DFT results

With PBEsol, we obtain for ordered ZrMoAl<sub>0.75</sub>Ga<sub>0.25</sub> (Amm2) (+2.4% equibiaxial strain in (001), other strain components zero) (remark: without LO-TO splitting) a top zone-centre optical mode of 343 cm-1. With HSE06, we obtain for InAl<sub>2</sub>N<sub>3</sub> (indium aluminum nitride) (Imm2) a calculated band gap E<sub>g</sub> of 2.9 eV. With PBEsol+DMFT, we obtain for intermetallic PdPt<sub>3</sub> (I4/mmm) (constrained to the PdCu<sub>3</sub> lattice) a largest paramagnetic-state d-shell local moment at long times of 0.051 μB, a maximum instantaneous local moment of a d shell of 0.762 μB and a quasiparticle mass enhancement 1/Z of 1.015. Calculations on ordered AuAlSe<sub>1.5</sub>Te<sub>0.5</sub> (C2) (at p = 4 GPa) with PBEsol yield a lowest zone-center optical phonon frequency (negative if imaginary) of 46.00 cm-1. Calculations on InAlO<sub>3</sub> (indium aluminum oxide) (R32) with LDA yield a CBM effective mass of 0.27 m_e. Calculations on CuSn<sub>2</sub>Sb (copper tin antimonide) (R-3m) with PBEsol yield a ρ<sub>0</sub> × λ (∥ c) of 6.622 10⁻¹⁶ Ω m². With MACE-MPA-0 (machine-learned potential), we obtain for Ti4Zn (I4/mmm) (-1.2% biaxial strain in the (100) plane) a lowest zone-center optical phonon frequency (negative if imaginary) of 110.9 cm-1. With r²SCAN, we obtain for ZnSiN<sub>2</sub> (R3m) (constrained to the ZnGeN<sub>2</sub> lattice) (remark: without LO-TO splitting) a top zone-centre optical mode of 953 cm-1. With HSE06, we obtain for Ba<sub>3</sub>CdN<sub>2</sub>O (P4/mmm) a mean atomic volume of 23 A^3/atom. Calculations on intermetallic MnCo (Pmma) ((001) in-plane biaxial strain of +1%) with PBEsol (remark: without LO-TO splitting) yield a top zone-centre optical mode of 304 cm-1. With HSE06, we obtain for arsenopyrite-type FeAsTe ([010] axis strained uniaxially by -2%) a lattice parameter a of 6.169 Å, a unit-cell edge length b of 5.987 Å, a c-axis length of 6.200 Å, a density ρ of 8.241 g/cc, a mean NN distance of 2.378 Å and a shortest Te nearest-neighbour distance of 2.527 Å. Measurements on unstrained FeAsTe (arsenopyrite type, P21/c) find a density of 7.98 g/cm³ (298 K, X-ray density). Calculations on Si<sub>2</sub>Te<sub>5</sub> (C2/m) with PBEsol (remark: doubtful: it relaxed to a cell whose proportions differ from the given one's by over 8%) yield an electronic DOS in a window of about ±0.2 eV centered on the Fermi energy of 0.247 states/eV per atom. Calculations on AgCu2Sn (P4mm) with PET-OMat-S (machine-learned potential) yield a ΔH<sub>f</sub> of 0.1 eV per atom. With PBEsol, we obtain for ordered Ba<sub>0.25</sub>Sr<sub>0.75</sub>ZnIn (Pm) a mean atomic volume of 26 A^3/atom. With AM05, we obtain for intermetallic CaCu<sub>2</sub>AgZn<sub>2</sub> (P-3m1) a calculated band gap E<sub>g</sub> of 0.0 eV. With mBEEF, we obtain for BaRu<sub>2</sub>SiP (I4mm) a ΔH<sub>f</sub> of -0.8 eV per atom.